First-principles data

* one F atom replacing one O atom in a-InGaZnO₄ cooled at a rate of 270 K ps⁻¹, where the host O had bonds of 1.82 Å to Ga and 2.13 and 2.18 Å to In, Fermi level at the bottom of the conduction band, with respect to 1/2 F₂ and 1/2 O₂: HISS (remark: a learned potential made the glass; not checked against measurements; one site in one model) formation energy (charge +1) -0.87 eV, formation energy (charge -1) -0.36 eV
* amorphous indium gallium oxide (In:Ga = 2:1 in atomic ratio) with interstitial chlorine, averaged over sites, E_F = CBM, ½Cl₂ reference: HISS (remark: a learned potential made the glass; not checked against measurements) formation energy (charge -1) -1.02 eV
* oxygen interstitial (O_i) in a-In-Ga-Zn-O with In:Ga:Zn = 3:1:1, at a site where it rests at charge 0 as a peroxide ion, with O bonded to Zn at 2.00 Å, In at 2.19 Å, In at 2.21 Å, and O bonded to In at 2.33 Å, In at 2.42 Å, Zn at 2.50 Å, In at 2.55 Å, Fermi level at the conduction band minimum, against ½O2: DD-PBE0 (remark: a learned potential made the glass; not checked against measurements, and a related check on crystals missed; one site in one model) formation energy (charge 0) 1.03 eV, formation energy (charge -2) -1.11 eV
* C vacancy near the interface of SiO2 on 4H-SiC(11-20), 5.3 Å into the 4H-SiC from interface 2, at a site bonded to 4 Si, Fermi level at the VBM of 4H-SiC, against graphite: r2SCAN meta-GGA (remark: one site in one model; not checked against measurements) formation energy (charge +2) 2.35 eV, formation energy (charge +1) 3.47 eV, formation energy (charge 0) 4.79 eV, formation energy (charge -1) 7.12 eV, formation energy (charge -2) 9.50 eV